unsupported (001) slab of rutile TiO₂ (space group P42/mnm) containing 10 cation layers, no adsorbates | one-shot HSE06 on r2SCAN+rVV10 orbitals and geometries (remark: not checked against measurements) | γ_surf (mean of both faces): 1.31 J m⁻²
amorphous InGaZnO₄, O atom (neighbours Ga at 1.86 Å (which has 4 O), Ga at 1.90 Å (4 O), Ga at 2.00 Å (5 O)), defect-free, melt-quenched sample 4 | r2SCAN ΔSCF (remark: not checked against measurements; a learned potential made the glass) | O 1s core-level binding energy shift relative to the O average in the defect-free film: 0.59 eV
aqueous cleavage of the B-O bond of B(OH)2-OPO(OH)2 (a cluster model of borophosphosilicate glass) by OH⁻, 3 additional explicit water molecules, 1 M etchant, associative mechanism | r2SCAN-D4/SMD//B3LYP-D4 (remark: this method missed its lab check) | maximum Gibbs energy rise from the reactants or any minimum to a later transition state at 25 °C: 28.1 kJ/mol | log10 of the reaction rate per bond in 1/s from the Eyring equation at 25 °C with 1 M etchant: 7.9
(101) surface of α-cristobalite SiO₂ with 4.9 Q³ silanols/nm², band of the rock of CH3 bonded to C (mixed with the skeletal bend at C bonded to three C and N; the 4th highest in wavenumber of 4 such; one mode per cell) at the reacting site after the step O-H* + Mo(NtBu)2(NMe2)2 → O-Mo(NtBu)2(NMe2)* + HNMe2, lateral cell size 1.6 nm² | r2SCAN+rVV10 (remark: not checked against measurements; the product may have lower forms; less sure, as it couples to atoms that were held) | IR intensity per cell with the field normal to the surface: 0.9 km/mol
reaction Ni(iPr-dad)* → Ni* + iPr-dad* on Ni-terminated δ-Ni2Si(100) (axes b < a < c), iPr-dad: 1,4-diisopropyl-1,4-diazabutadiene | rev-vdW-DF2 (remark: this method missed its lab check; an earlier saddle may be higher) | activation energy (E_a) relative to the adsorbed reactant state: 0.51 eV
bare WC(0001), ending in W | r2SCAN ΔSCF on r2SCAN+rVV10 geometries (remark: its lab check passed, but had no case like this) | bulk C 1s binding energy (interior line, referenced to the Fermi level, calibrated to one measured line): 282.53 eV
H on S's site in free-standing monolayer 1T-ZrS2 | rev-vdW-DF2 (remark: a shallow level, mostly set by the cell's size; depends on the cell's size; such values missed their lab check) | (1+/0) level relative to the valence band maximum: 0.95 eV | (1+/0) level's depth below the conduction band minimum: 0.19 eV | position of the +1/0 defect transition level relative to E_vac: -5.65 eV
gaseous Sn(SiH3)4⁺, doublet, cation of: tetrakis(silyl)tin | ωB97X-D3(BJ) | Hirshfeld charge on Sn: 0.23 e | least positive Hirshfeld charge on one silyl ligand: 0.15 e | most positive Hirshfeld charge on one silyl ligand: 0.23 e | Hirshfeld N_α − N_β for the Sn atom: 0.39 | lowest Hirshfeld spin population on one silyl ligand: 0.02 | highest Hirshfeld spin population on one silyl ligand: 0.28
gas-phase ion-pair formation e⁻ + InH2(OEt) → InH2⁻ + OEt⁺ (rearranged) + e⁻ | PBE0-D3(BJ)//ωB97X-D3(BJ) (remark: not checked against measurements) | thermochemical threshold at 0 K: 8.19 eV
gas-phase ion-pair formation e⁻ + InMe3(OMe2) → InMe3⁻ + Me2O⁺ + e⁻ | ωB97M-V//ωB97X-D3(BJ) (remark: not checked against measurements) | thermochemical threshold at 0 K: 10.06 eV
O_N–V_Al complex at the 180° domain wall parallel to (10-10) in wz-AlN, IDB* zigzag wall, q = -2, defect sites (0.333, 0.667, 0) and (-0.333, 0.333, 0) in the paraelectric reference cell, 93 Å² of wall per defect, wall kept planar as it moves | HSE06 on r2SCAN+rVV10 geometries (remark: not checked against measurements) | barrier to domain-wall motion in the defect-free reference, same wall area: 3.071 eV
MnP-type NiSi(010) / rock-salt TiN(001) junction, stack given from the bottom upwards, 5:16 matched surface cells, coherency strain up to 2.4%, azimuthal misorientation 3° between successive crystals' close-packed rows | r²SCAN (remark: this method missed its lab check; an idealized interface; a lower structure may exist) | adhesion energy of TiN on NiSi: 1.25 J m⁻²
the gas-phase dissociative electron attachment e⁻ + AsOF2 → AsF2⁻ + O | ωB97M-V//ωB97X-D3(BJ) (remark: not checked against measurements) | thermochemical threshold at 0 K: 2.17 eV
SiH(CH₃)₃···AlH₂Cl product complex formed by gas-phase ligand exchange between SiCl(CH₃)₃ and AlH₃, 2S+1 = 1 | ωB97X-D3(BJ) | Si-Cl internuclear distance for the bond broken in going from reactants to products: 3.63 Å | MBO of the Si–Cl bond that breaks in the reaction: 0.03 | Al-H internuclear distance for the bond broken in going from reactants to products: 1.85 Å | MBO of the Al–H bond that breaks in the reaction: 0.25 | silicon–hydrogen distance for the bond that the reaction forms: 1.53 Å | Si-H Mayer bond order (bond formed by the reaction): 0.67
Sn₄RuLi [I4/mcm, #140], r2SCAN lattice parameters and atomic positions | r2SCAN + spin-orbit coupling + Boltzmann transport with a constant mean free path (remark: not checked against measurements) | three-axis-averaged transverse orbital Δρ/ρ(0) at Bℓ = 100 T nm (ℓ the mean free path): 2.2 % | three-axis-averaged transverse orbital Δρ/ρ(0) at Bℓ = 1000 T nm (ℓ the mean free path): 64 % | ordinary (orbital) longitudinal magnetoresistance averaged over three axes at a field–mean-free-path product of 100 T nm: 0.80 % | ordinary (orbital) longitudinal magnetoresistance averaged over three axes at a field–mean-free-path product of 1000 T nm: 20 %
Al3Nb [I4/mmm], W on Al's site, the 2b Al site, D022 structure | GGA-PBEsol (remark: not checked against measurements; it's magnetic in only some functionals) | defect formation energy relative to the lowest-energy W site at the Al-rich limit where a native defect becomes spontaneous: 4.00 eV | defect formation energy relative to the lowest-energy W site at the Nb-rich limit where a native defect becomes spontaneous: 0.00 eV | defect formation energy relative to the lowest-energy W site, with chemical potentials halfway between their extremes: 1.96 eV